Calculated properties

formula; symmetry; case; method; remark; result
gas-phase OA reaction Ir(C2H4)(acac) + CH4 ⟶ IrH(C2H4)(acac)(CH3); -; acac: acetylacetonate; ωB97M-V//ωB97X-D3(BJ); this method missed its lab check on transition metals' reaction enthalpies; "enthalpy change from reactants to products at 298 K -91.6 kJ mol⁻¹; Gibbs free energy of reaction at 100 °C and 1 bar -42.3 kJ mol⁻¹; Gibbs free energy of reaction at 200 °C and 1 bar -29.0 kJ mol⁻¹; Gibbs free energy of reaction at 300 °C and 1 bar -16.0 kJ mol⁻¹; Gibbs free energy of reaction at 400 °C and 1 bar -3.2 kJ mol⁻¹"
amorphous In-Ga-Zn oxide (In:Ga:Zn = 1:1:2); -; "H atom (neighbours Zn at 1.64 Å (which has 3 O), Zn at 1.84 Å (4 O); nearest O at 2.31 and 2.56 Å) at an O vacancy with one H 3.6 Å away (charge 0; as H on metal; the missing O was bonded to 1 In, 1 Ga and 2 Zn; the metals nearest to the vacant site are In at 2.0 Å, In at 2.0 Å, Zn at 2.1 Å, Ga at 2.6 Å and Zn at 3.3 Å)"; LAK on r²SCAN geometries; "a learned potential made the glass; it may ionize in a larger cell; this form is never the stable one in HSE06"; integrated s spin density within the atom's PAW sphere 0.003 electrons
monoclinic HfO2; P21/c; (Mg_Hf–W_Hf) defect complex, charge +1, spin 1/2, about C1 symmetry, nucleus: Hf with 7 O at 2.04 to 2.24 Å, 2.24 Å from the atom with the most spin; HSE; "this charge is never the stable one; the isotropic part lacks core polarization"; "hafnium-177 hyperfine interaction tensor eigenvalue closest to zero -13.5 MHz; principal component of A(¹⁷⁷Hf) with the second-largest magnitude -14.3 MHz; ¹⁷⁷Hf principal hyperfine coupling constant (largest in magnitude) -15.9 MHz"
GeO2 film on the Ge(001) substrate in model 2; -; "O atom (bonded to 2 Ge at 1.72 to 1.81 Å with an angle of 117°; 2.5 Å from the defect's centre; 3.2 Å into the amorphous GeO2 from the interface) at an O dangling bond (backed by one Ge) (charge -1; 4.4 Å into the amorphous GeO2 from the interface) in a stack"; r²SCAN ΔSCF on HSE06 geometries; "atoms' shifts narrowly missed their lab check; one small model of the interface"; O 1s core-level shift with respect to the mean binding energy in the interior of a-GeO2 without the defect -1.60 eV